DFT results

compound & system & functional & remark & result \\
\hline
a-Al$_{2}$O$_{3}$ slab with 7.2 surface OH per nm² & reaction Ru(tmm)(CO)3 → Ru(tmm)(CO)2* + CO (Ru(tmm)(CO)3 = tricarbonyl(trimethylenemethane)ruthenium) at a full inhibitor layer of acetylacetone (enol) (bound by Hacac + OH* → C5H7O2* + H2O; 3.6 per nm²), 1.11 nm² cell, gas at 10 Pa & transition-state theory on optB88-vdW//r2SCAN+rVV10 & not checked against measurements; a higher saddle may lie on the way; a surface atom is drawn up, over an unknown barrier; an unconfirmed saddle; one patch of a glass that a learned potential made; the slab has a lower form; with estimated vibrations & log10 of the net rate per site in s⁻¹, ignoring competing reactions (150 °C) -23.0; log10 of the net rate per site in s⁻¹, ignoring competing reactions (250 °C) -18.6; log10 of the net rate per site in s⁻¹, ignoring competing reactions (350 °C) -15.7 \\
amorphous Si3N4 with 4.3 NH2 and 4.3 NH per nm² & reaction N-H* + HfCp(NMe2)3 → N-Hf(C5H5)(NMe2)2* + HNMe2 (HfCp(NMe2)3 = (cyclopentadienyl)tris(dimethylamido)hafnium) at a full inhibitor layer of 1,2,4-triazole (bound by triazole + NH2* → C2H2N3* + NH3; 3.4 per nm²), less one molecule per cell,, 1.16 nm² cell, gas at 10 Pa & transition-state theory on optB88-vdW//r2SCAN+rVV10 & not checked against measurements; a lower path may exist; an unconfirmed saddle; its edge-sharing tetrahedra may be unusually reactive; one patch of a glass that a learned potential made; the slab has a lower form; with estimated vibrations & log10 of the net rate per site in s⁻¹, ignoring competing reactions (150 °C) -9.2; log10 of the net rate per site in s⁻¹, ignoring competing reactions (250 °C) -8.0; log10 of the net rate per site in s⁻¹, ignoring competing reactions (350 °C) -7.6 \\
amorphous HfO2 with 6.7 OH per nm² & reaction O-H* + Hf(NEtMe)4 → O-Hf(NEtMe)3* + HNEtMe (Hf(NEtMe)4 = tetrakis(ethylmethylamido)hafnium) at a full inhibitor layer of butylphosphonic acid (bound by BuPO3H2 + OH* → PC4H10O3* + H2O; 3.3 per nm²), 1.19 nm² cell, gas at 10 Pa & transition-state theory on r2SCAN+rVV10 & not checked against measurements; a structure isn't fully relaxed; from a constrained structure, not a true saddle; one patch of a glass that a learned potential made; other bonds change too; the final products' energy is unknown; with estimated vibrations & log10 of the net rate per site in s⁻¹, ignoring competing reactions (150 °C) -49.3; log10 of the net rate per site in s⁻¹, ignoring competing reactions (250 °C) -41.3; log10 of the net rate per site in s⁻¹, ignoring competing reactions (350 °C) -35.8 \\
a-SiO$_{2}$ slab with 4.1 surface OH per nm² & reaction AlMe2(OiPr) → AlC4H10O* + CH3* (AlMe2(OiPr) = isopropoxodimethylaluminium), 1.45 nm² cell, gas at 10 Pa & transition-state theory on HSE06-D3(BJ)//r2SCAN+rVV10 & r2SCAN+rVV10 missed its lab check on sticking probabilities; one patch of a glass that a learned potential made; the adsorbed and transition states count from slightly different forms of the surface; the slab has a lower form; with estimated vibrations & log10 of the net rate per site in s⁻¹, ignoring competing reactions (150 °C) -31.2; log10 of the net rate per site in s⁻¹, ignoring competing reactions (250 °C) -22.8; log10 of the net rate per site in s⁻¹, ignoring competing reactions (350 °C) -19.0; log10 of the net rate per site in s⁻¹, ignoring competing reactions (450 °C) -16.8 \\